Compound; Space group; Theory; Remark; Result
Fe₂LaSiP; I4mm; r2SCAN meta-GGA; metallic, and in good metals electrons carry most of the heat; "bulk-to-shear modulus ratio 1.38; longitudinal sound velocity 5.48 km s⁻¹; v_t 3.32 km s⁻¹; average sound velocity 3.67 km s⁻¹; Θ_D 428 K; minimum lattice thermal conductivity 1.0 W/m·K"
Y₃Au₄Si₄ (yttrium gold silicide); Immm; r2SCAN meta-GGA; metallic, and in good metals electrons carry most of the heat; "bulk-to-shear modulus ratio 1.95; longitudinal sound velocity 4.72 km s⁻¹; v_t 2.61 km s⁻¹; average sound velocity 2.90 km s⁻¹; Θ_D 320 K; minimum lattice thermal conductivity 0.76 W/m·K"
Sr3Ag2Al7; R-3m; r2SCAN meta-GGA; -; "silver electric field gradient (V_zz) -5.00 ×10²¹ V/m²; η of the EFG at Ag 0.00"
RbCeRhS₃ (rubidium cerium rhodium sulfide); P2₁/m; r2SCAN+rVV10; -; "Ce 5d PDOS at E_F (states/eV/Ce atom) 0.12; Ce 4f PDOS at E_F (states/eV/Ce atom) 0.96; Rh 4d PDOS at E_F (states/eV/Rh atom) 1.05; S 3p PDOS at E_F (states/eV/S atom) 0.19"
SrCa₂Ag₆ intermetallic; P6/mmm; r2SCAN meta-GGA; -; "strontium electric field gradient (V_zz) 1.12 ×10²¹ V/m²; η of the EFG at Sr 0.00; absolute value of the nuclear quadrupole coupling constant of strontium 8.23 MHz; highest pure quadrupole resonance frequency of strontium 1.37 MHz; calcium electric field gradient (V_zz) -0.44 ×10²¹ V/m²; η of the EFG at Ca 0.00"
BaCuSnP; P4/nmm; r2SCAN+rVV10; -; "⟨V_Bader⟩(Ba) 27.9 Å^3; ⟨V_Bader⟩(Cu) 12.8 Å^3; ⟨V_Bader⟩(Sn) 34.7 Å^3; ⟨V_Bader⟩(P) 25.2 Å^3"
SrAuIn₂ intermetallic; P2₁/m; r2SCAN meta-GGA; -; "average Bader charge of Sr 1.38 e; average Bader charge of Au -1.10 e; average Bader charge of In -0.14 e"
SrCoIrP₂ (strontium cobalt iridium phosphide); I-4m2; r2SCAN meta-GGA; -; "unscreened Drude plasma frequency ħω_p 4.25 eV; lowest plasmon frequency 17.61 eV; absorptance averaged over the solar spectrum in the opaque limit 50 %; light transmittance τ_v of a 10 nm layer 38 %; spectral width of the hyperbolic regime 0.00 eV; mean ε2 over 800–2500 nm (interband only, no Drude term) 18"
FeNi₂Zn intermetallic; P4/mmm; r2SCAN meta-GGA; metallic, and in good metals electrons carry most of the heat; "bulk-to-shear modulus ratio 2.37; longitudinal sound velocity 5.63 km s⁻¹; v_t 2.92 km s⁻¹; average sound velocity 3.27 km s⁻¹; Θ_D 433 K; minimum lattice thermal conductivity 1.3 W/m·K"
Y₄ScS₄ (yttrium scandium sulfide); I4/m; r2SCAN meta-GGA; -; "Y 4d PDOS at E_F (states/eV/Y atom) 0.82; Sc 3d PDOS at E_F (states/eV/Sc atom) 1.53; S 3p PDOS at E_F (states/eV/S atom) 0.076"
V₂RhGe (vanadium rhodium germanide); P2₁/m; r2SCAN meta-GGA; -; "μ_0M 0.10 T; degree of spin polarisation at the Fermi energy -45 %"
Mg3CuSi2; Pnma; r2SCAN meta-GGA; -; "Cu 3d PDOS at E_F (states/eV/Cu atom) 0.12; Si 3p PDOS at E_F (states/eV/Si atom) 0.70"
ThNH; F-43m; r2SCAN meta-GGA; -; formation energy per atom -1.46 eV atom⁻¹
Y₃Ni₃Ge (yttrium nickel germanide); C2/m; r2SCAN meta-GGA; -; "R at λ = 450 nm 50 %; R at λ = 550 nm 56 %; R at λ = 633 nm 59 %; R at λ = 650 nm 59 %"
Sc₂Ni₃Si₄ (scandium nickel silicide); Cmce; r2SCAN meta-GGA; -; "unscreened Drude plasma frequency ħω_p 2.94 eV; lowest unscreened intraband plasma energy over electric-field directions 2.72 eV; lowest plasmon frequency 18.68 eV; absorptance averaged over the solar spectrum in the opaque limit 45 %; light transmittance τ_v of a 10 nm layer 27 %; spectral width of the hyperbolic regime 0.00 eV"
NbCuAuZn; P4mm; r2SCAN meta-GGA; -; "unscreened Drude plasma frequency ħω_p 6.44 eV; lowest unscreened intraband plasma energy over electric-field directions 4.64 eV; lowest plasmon frequency 13.01 eV; quasi-static Q_LSPR (−ε_1/ε_2) at 633 nm 0.28; absorptance averaged over the solar spectrum in the opaque limit 35 %; light transmittance τ_v of a 10 nm layer 31 %"